- tetragonal Hf$_2$RuAu in No. 129: r2SCAN meta-GGA mean atomic volume 18.1 Å³/atom
- monoclinic YBiO$_4$ in No. 13: the study of doping limits (r2SCAN, against HSE06's band edges) n-type dopability limit below the conduction-band minimum (CBM) -0.26 eV, lowest Fermi level attainable by p-type doping, referenced to the VBM 1.22 eV
- orthorhombic Nd$_2$SmPa$_3$O$_{12}$ in No. 74: r2SCAN meta-GGA shear modulus G 76 GPa, Young's modulus 203 GPa
- Rb2V3O8 in P4bm: r2SCAN+U shear modulus G 21 GPa, Young's modulus 55 GPa
- monoclinic Nb$_2$Ni$_3$Si in No. 11: r2SCAN meta-GGA shear modulus G 90 GPa, Young's modulus 238 GPa
- orthorhombic ordered GeSe$_{0.5}$S$_{0.5}$ in No. 26: r2SCAN meta-GGA magnetic moment per atom 0.00 μ_B/atom
- hexagonal ordered AcAs$_{0.5}$P$_{0.5}$ in No. 194: G₀W₀@r2SCAN (with r2SCAN's spin-orbit coupling added) calculated G0W0+SOC direct band gap 0.89 eV, calculated offset of the smallest direct gap above the band gap in G0W0 with SOC 0.34 eV
- trigonal Sr$_2$Bi$_2$O$_5$ in No. 147: r2SCAN+rVV10 magnetic moment per atom 0.00 μ_B/atom
- tetragonal SrPbTe$_2$ in No. 141, (001) facet: r2SCAN+rVV10 surface energy γ 0.37 J m⁻²
- WMn3Si4 in R3: r2SCAN meta-GGA magnetic moment per atom 0.90 μ_B/atom
- monoclinic Ni$_2$RuRe$_3$O$_{11}$F in No. 8: r2SCAN meta-GGA incompressibility 231 GPa
- trigonal GeSb$_7$Te$_4$ in No. 164: r2SCAN+rVV10 E$_f$ 0.02 eV/atom
- orthorhombic LiCdTeCl in No. 24: G₀W₀@r2SCAN (with r2SCAN's spin-orbit coupling added) calculated G0W0+SOC direct band gap 3.58 eV, calculated offset of the smallest direct gap above the band gap in G0W0 with SOC 0.00 eV
- monoclinic Co$_4$Mn$_9$O$_{26}$ in No. 15: r2SCAN+U+rVV10 mean atomic volume 10.7 Å³/atom
- monoclinic KCu$_2$Sb in No. 12: vdW-DF3-opt2 magnetic moment per atom 0.00 μ_B/atom
- triclinic BaZn$_3$(NH$_2$)$_3$F$_5$ in No. 1: HSE06 hybrid DFT magnetic moment per atom 0.00 μ_B/atom
- CoNi2B in Pnma, (201) surface: r2SCAN meta-GGA surface energy γ 2.48 J m⁻²
- tetragonal Co$_5$SiB$_2$ in No. 140, (110) facet: r2SCAN meta-GGA surface energy γ 2.48 J m⁻²
- B19 MoIr in Pmma: r2SCAN meta-GGA D$_{calc}$ 16.24 g/cm³, formation energy ΔE$_{cp}$ relative to the most competing phases -69 meV atom⁻¹, cohesive energy (E$_{coh}$) 6.72 eV/atom, density of states at the Fermi level 0.65 per eV per atom
- tetragonal BaLa$_5$Te$_6$ in No. 129: r2SCAN+rVV10 D$_{calc}$ 6.31 g/cm³, formation energy ΔE$_{cp}$ relative to the most competing phases 29 meV atom⁻¹, cohesive energy (E$_{coh}$) 5.06 eV/atom, density of states at the Fermi level 0.59 per eV per atom
- Ba2LaSF5 in P4/nmm: r2SCAN meta-GGA incompressibility 73 GPa
- Zr3As2 in Pnma, interstitial He: r2SCAN meta-GGA interstitial helium binding energy -2.06 eV, volume change on inserting one He atom 4.2 Å³, change in total cell magnetisation on addition of one helium atom 0.00 μB
- monoclinic RbCa$_3$FeTa$_3$O$_{13}$ in No. 4, element: O: r2SCAN meta-GGA surface oxygen vacancy formation energy 1.65 eV
- orthorhombic lutetium orthovanadate in No. 63: HSE06 hybrid DFT calculated bandgap 4.86 eV; vs observed: LuVO4 (I41/amd): band gap = 3.8 eV (single crystal)
- orthorhombic ScNiAl in No. 62, (201) facet, no spin: r2SCAN meta-GGA work function 3.77 eV
- Pt2Zn5Al in P4/mmm: r2SCAN meta-GGA magnetic moment per atom 0.00 μ_B/atom
- triclinic Ag$_{15}$Cd$_8$Ge$_8$BSe$_{32}$ in No. 1: HSEsol D$_{calc}$ 5.82 g/cm³
- tetragonal HfTi$_4$Re$_3$Cd$_2$ in No. 99: r2SCAN+rVV10 E$_f$ -0.28 eV/atom
- orthorhombic CuIr$_{18}$O$_{40}$ in No. 25: r2SCAN meta-GGA calculated bandgap 0.00 eV
- orthorhombic AcAsS in No. 62: r2SCAN+rVV10 shear modulus G 41 GPa, Young's modulus 103 GPa
- trigonal AlSi$_3$C$_3$N in No. 156, scandium-on-silicon substitution (ScSi): the study of a defect (r2SCAN, along one configuration coordinate) full width at half height of the defect luminescence band at 300 K 0.41 eV, Huang-Rhys factor of the defect 4.6
- orthorhombic MnAl$_2$B in No. 63: r2SCAN meta-GGA E$_f$ -0.21 eV/atom